First-principles data

compound	space group	case	theory	remark	result
cubic Cu	Fm-3m	pair of substitutional tantalum (replacing copper) and interstitial boron atoms, 108-atom host supercell	RPBE on rescaled r²SCAN geometries	not checked against measurements; the lone B has another site of nearly the same energy	binding energy Eb in the most energetically favorable arrangement identified (positive values indicate attraction) 0.400 eV
H:Si₀.₅Ge₀.₅(100)-(2×1) with both atoms of every dimer singly H-terminated	-	C atom (in C2H2F3O2; bonded to H, 2 O and C) of reacted CF3COOH (turned into C2H2F3O2 (with H from the slab, on Si)), θ = 0.82 nm⁻²	r²SCAN ΔSCF on r²SCAN+rVV10 geometries	not checked against measurements; one random arrangement of the alloy; other products may be lower	BE(C 1s) − BE(C 1s, C bonded to 2 O and C in CF₃COOH gas) -3.18 eV; initial-state C 1s binding energy shift with respect to C bound to 2 O and another C in gaseous CF₃COOH -0.89 eV; C 1s BE shift due to final-state effects (ref. C bound to 2 O and C in CF₃COOH vapour) -2.29 eV
isolated neutral Ni–Xe atom pair	-	lowest-energy spin-unrestricted solution found	scalar-relativistic ωB97M-V	unlike r2SCAN's	difference between the numbers of majority- and minority-spin electrons at 0.4 Å 2; difference between the numbers of majority- and minority-spin electrons at 0.6 Å 0.00
substitutional Al on the Ti site in amorphous Ti₄₂C₁₇N₄₁	-	unweighted average over sites	PBEsol on r²SCAN geometries	not checked against measurements; a learned potential made the glass	substitution energy with bulk Al and bulk Ti as reference states 1.81 eV
amorphous InGaZnO4 of low density (5.53 g/cm³)	-	O atom (bonded to 2 In and 1 Ga; to 3 In and 1 Ga without the defect; 2.88 Å from the defect) at interstitial H (charge -1; as a hydroxyl; nearest metals Zn at 2.4 Å, Ga at 2.4 Å, Ga at 2.5 Å, Ga at 2.6 Å and In at 2.7 Å)	r2SCAN	not checked against measurements; a learned potential made the glass; metals trap two of the electrons, and in HSE06 such forms are almost never as stable as charge +1; includes a lasting rearrangement of the glass; without the cell's charged background, about 0.2 eV higher per unit of positive charge; with the core hole its sign may differ	O 1s binding energy shift without final-state effects, relative to the O average in the defect-free film -0.13 eV; initial-state chemical shift of the O 1s XPS binding energy from the same atom's defect-free value -0.23 eV
non-crystalline In–Ga–Zn oxide with [In]:[Ga]:[Zn] = 5:1:3	-	In atom (bonded to 5 O; 3.45 Å from the defect) at interstitial H (charge -1; as H on metal; nearest metals In at 1.8 Å, Ga at 2.0 Å, Ga at 2.6 Å, Zn at 2.8 Å and In at 3.4 Å)	LAK on r²SCAN geometries	such values missed their lab check, which had only other elements; a learned potential made the glass; usually not the lowest form at this charge; the sign means little, as η is near 1	¹¹⁵In nuclear quadrupole coupling constant (C_Q) -147 MHz
free-standing (011) slab of polar orthorhombic (Pca21) HfO₂ with 8 cation layers	-	polar along c, peroxide formed by adding 1 O to each face of the 37 Å² cell	LDA on r²SCAN+rVV10 geometries	not checked against measurements; it may have no barrier to the lower form; only metastable	ΔE_vac (P+ surface minus P− surface) -1.07 eV
N(CH₃)₂ loss from AlH₂(N(CH₃)₂)* to give AlH₂* + N(CH₃)₂* on Al₃Ta(110) (Al-terminated)	-	-	optB88-vdW//rev-vdW-DF2	the same calculation in rev-vdW-DF2 missed its lab check	activation energy from the adsorbed reactant 1.00 eV; transition-state energy referenced to the vapor-phase reactant -1.43 eV
zinc-blende GaAs	F-43m	vacant Ga site (Va_Ga), charge -1, spin 1, about C3v symmetry, nucleus: As with 3 Ga at 2.43 Å, 3.63 Å from the atom with the most spin	PBEsol on HSE06 geometries	probably depends on the cell's size; rough, as it's sensitive to the k-mesh; the isotropic part lacks core polarization; in a test radical the isotropic part was over 25% off the all-electron value	isotropic hyperfine coupling to arsenic-75 -3.88 MHz; axial component T of the As-75 hyperfine tensor (A∥ = a_iso + 2T) -2.00 MHz
anatase TiO2 with 1 In for Ti and 1 interstitial Li in 8 formula units	-	lowest arrangement found, stress-free, space group Cm	HSE06 on r²SCAN+rVV10 geometries	not checked against measurements	calculated band gap 3.52 eV
an isolated pair of neutral Cl and Cr atoms	-	lowest electronic state found	scalar-relativistic r²SCAN	-	energy spacing of the two most stable electronic configurations identified at an interatomic distance of 1 Å 0.41 eV; energy spacing of the two most stable electronic configurations identified at an interatomic distance of 1.1 Å 0.81 eV; energy spacing of the two most stable electronic configurations identified at an interatomic distance of 1.2 Å 0.18 eV; energy spacing of the two most stable electronic configurations identified at an interatomic distance of 1.3 Å 0.23 eV; energy spacing of the two most stable electronic configurations identified at an interatomic distance of 1.4 Å 0.48 eV; energy spacing of the two most stable electronic configurations identified at an interatomic distance of 1.5 Å 0.78 eV
CH₃N(CH₂)CHCH(O)N(CH₃)CH₃ on Co(0001)	-	-	rev-vdW-DF2	-	shortest C–Co bond length between adsorbate and surface 2.02 angstrom; shortest N–Co bond length between adsorbate and surface 1.98 angstrom; shortest O–Co bond length between adsorbate and surface 1.91 angstrom; d_max(C-N) within the adsorbate 1.52 angstrom; C-C bond length of the adsorbed species 1.53 angstrom; internal C-O bond length of the adsorbate 1.37 angstrom